Calculated properties

DFT (r2SCAN) gives La2Ni4PdSi3 [P-4m2, No. 115] a quadrupole coupling size (Pd) of 91.9 MHz and a highest NQR line (Pd) of 27.6 MHz.

r2SCAN+rVV10 gives Br4CaMg [C2/m, No. 12] a quadrupole coupling size (Mg) of 1.62 MHz and a highest NQR line (Mg) of 0.446 MHz.

r2SCAN+rVV10 predicts that C26H30Cl2F2N4O2Pd [P-1] has a quadrupole coupling size (Cl) of 38.3 MHz, a highest NQR line (Cl) of 19.4 MHz, a field gradient Vzz (F) of 27.1 ×10²¹ V/m² and a field gradient's asymmetry (F) of 0.23.

r2SCAN+rVV10 gives RbBiSeS [R3m] a quadrupole coupling size (Bi) of 15.6 MHz, a highest NQR line (Bi) of 2.60 MHz, a field gradient Vzz (Se) of -1.33 ×10²¹ V/m², a field gradient's asymmetry (Se) of 0.00, a field gradient Vzz (S) of -1.88 ×10²¹ V/m² and a field gradient's asymmetry (S) of 0.00.

r2SCAN+rVV10 gives CaClPSr [P3m1, No. 156] a quadrupole coupling size (Cl) of 1.43 MHz and a highest NQR line (Cl) of 0.714 MHz.

DFT (r2SCAN) gives As2GaSe3Y6 [C2/m, No. 12] a quadrupole coupling size (As) of 11.9 MHz and a highest NQR line (As) of 6.00 MHz.

DFT (r2SCAN) gives sodium aluminum tetrafluoride [P21/c, No. 14] a quadrupole coupling size (Al) of 11.0 MHz and a highest NQR line (Al) of 3.28 MHz.

DFT (r2SCAN) predicts that Sr(BF4)Br [Pmn21] has a quadrupole coupling size (B) of 0.220 MHz, a highest NQR line (B) of 0.113 MHz, a field gradient Vzz (Br) of 5.27 ×10²¹ V/m², a field gradient's asymmetry (Br) of 0.18, a quadrupole coupling size (Br) of 39.3 MHz and a highest NQR line (Br) of 19.8 MHz.

r2SCAN+rVV10 predicts that LiLuP2S6 [C2/c] has a quadrupole coupling size (Lu) of 620 MHz, a highest NQR line (Lu) of 128 MHz, a field gradient Vzz (P) of -0.47 ×10²¹ V/m² and a field gradient's asymmetry (P) of 0.84.

DFT (r2SCAN) predicts that TiVSb [Pmmn] has a quadrupole coupling size (V) of 1.74 MHz, a highest NQR line (V) of 0.372 MHz, a field gradient Vzz (Sb) of 1.90 ×10²¹ V/m², a field gradient's asymmetry (Sb) of 0.37, a quadrupole coupling size (Sb) of 24.9 MHz and a highest NQR line (Sb) of 7.29 MHz.

DFT (r2SCAN) gives Pd8AlGe2 [C2/m] a quadrupole coupling size (Ge) of 12.8 MHz and a highest NQR line (Ge) of 1.96 MHz.

DFT (r2SCAN) predicts that PdRu2Zn9 [P4/mmm, No. 123] has a quadrupole coupling size (Pd) of 13.0 MHz and a highest NQR line (Pd) of 3.89 MHz.

DFT (r2SCAN) gives MnCr2Se4 [C2/m] a quadrupole coupling size (Cr) of 3.00 MHz and a highest NQR line (Cr) of 1.54 MHz.

DFT (r2SCAN) predicts that Ge2Ni9Sb [P4/mmm, No. 123] has a quadrupole coupling size (Sb) of 42.6 MHz and a highest NQR line (Sb) of 12.8 MHz.

DFT (r2SCAN) predicts that CCoInNi2 [P4/mmm, No. 123] has a quadrupole coupling size (Ni) of 8.32 MHz, a highest NQR line (Ni) of 4.19 MHz, a field gradient Vzz (In) of 1.91 ×10²¹ V/m², a field gradient's asymmetry (In) of 0.00, a quadrupole coupling size (In) of 35.6 MHz and a highest NQR line (In) of 5.94 MHz.

DFT (r2SCAN) predicts that Hf2LaLiN4 [Cmcm, No. 63] has a quadrupole coupling size (La) of 41.4 MHz, a highest NQR line (La) of 8.24 MHz, a field gradient Vzz (Hf) of -9.57 ×10²¹ V/m², a field gradient's asymmetry (Hf) of 0.86, a quadrupole coupling size (Hf) of 780 MHz and a highest NQR line (Hf) of 154 MHz.

DFT (r2SCAN) predicts that Ca2Pd2Ga [C2/c] has a quadrupole coupling size (Ga) of 16.9 MHz and a highest NQR line (Ga) of 8.56 MHz.

DFT (r2SCAN) predicts that CaCrRuP2 [I-4m2] has a quadrupole coupling size (Cr) of 6.60 MHz, a highest NQR line (Cr) of 3.30 MHz, a field gradient Vzz (Ru) of 3.19 ×10²¹ V/m², a field gradient's asymmetry (Ru) of 0.00, a quadrupole coupling size (Ru) of 35.5 MHz and a highest NQR line (Ru) of 10.7 MHz.

r2SCAN+rVV10 gives NbTe4Zr2 [C2/m, No. 12] a quadrupole coupling size (Nb) of 25.5 MHz and a highest NQR line (Nb) of 3.91 MHz.

DFT (r2SCAN) gives BaCa2LaAu4 [R-3m] a quadrupole coupling size (Ca) of 2.75 MHz, a highest NQR line (Ca) of 0.589 MHz, a field gradient Vzz (La) of -1.79 ×10²¹ V/m², a field gradient's asymmetry (La) of 0.00, a quadrupole coupling size (La) of 8.92 MHz and a highest NQR line (La) of 1.91 MHz.

DFT (r2SCAN) gives CuLa2S5Sb [Cmc21, No. 36] a quadrupole coupling size (Sb) of 63.7 MHz and a highest NQR line (Sb) of 18.1 MHz.

r2SCAN+rVV10 gives Au2BaGeS2Te2 [C2, No. 5] a quadrupole coupling size (S) of 20.2 MHz and a highest NQR line (S) of 11.6 MHz.

r2SCAN+rVV10 gives Ba2Cu2Te5Th [C2/m, No. 12] a quadrupole coupling size (Cu) of 5.44 MHz, a highest NQR line (Cu) of 2.79 MHz, a field gradient Vzz (Th) of -14.6 ×10²¹ V/m², a field gradient's asymmetry (Th) of 0.49, a quadrupole coupling size (Th) of 1097 MHz and a highest NQR line (Th) of 316 MHz.

r2SCAN+rVV10 gives AlC4N2H4Br3 [C2/c, No. 15] a quadrupole coupling size (N) of 3.29 MHz and a highest NQR line (N) of 2.82 MHz.

r2SCAN+rVV10 predicts that AsLa4N2Te2 [C2/m, No. 12] has a quadrupole coupling size (N) of 0.640 MHz, a highest NQR line (N) of 0.588 MHz, a field gradient Vzz (Te) of 10.5 ×10²¹ V/m² and a field gradient's asymmetry (Te) of 0.13.

DFT (r2SCAN) predicts that AsO6SrV [P-31c, No. 163] has a quadrupole coupling size (V) of 1.30 MHz, a highest NQR line (V) of 0.279 MHz, a field gradient Vzz (As) of -0.65 ×10²¹ V/m², a field gradient's asymmetry (As) of 0.00, a quadrupole coupling size (As) of 4.87 MHz and a highest NQR line (As) of 2.44 MHz.

DFT (r2SCAN) predicts that Ca2GaInO5 [Cmc21, No. 36] has a quadrupole coupling size (Ga) of 19.5 MHz and a highest NQR line (Ga) of 10.6 MHz.

DFT (r2SCAN) gives Au4CuSc [P4/mmm, No. 123] a quadrupole coupling size (Cu) of 3.65 MHz and a highest NQR line (Cu) of 1.82 MHz.

r2SCAN+rVV10 gives Ba2CuS3 [Immm, No. 71] a quadrupole coupling size (Cu) of 13.7 MHz and a highest NQR line (Cu) of 7.85 MHz.

r2SCAN+rVV10 gives C8H22Al2F2N2O8P2 [P-1, No. 2] a quadrupole coupling size (Al) of 3.43 MHz, a highest NQR line (Al) of 1.02 MHz, a field gradient Vzz (P) of -3.56 ×10²¹ V/m², a field gradient's asymmetry (P) of 0.25, a field gradient Vzz (F) of 5.72 ×10²¹ V/m² and a field gradient's asymmetry (F) of 0.11.

r2SCAN+U gives Ac3Cu2O9Ru [C2/m, No. 12] a quadrupole coupling size (Ru) of 51.5 MHz and a highest NQR line (Ru) of 15.4 MHz.

DFT (r2SCAN) predicts that La2Pd3ZnSb4 [P-4m2] has a quadrupole coupling size (Zn) of 6.63 MHz and a highest NQR line (Zn) of 1.99 MHz.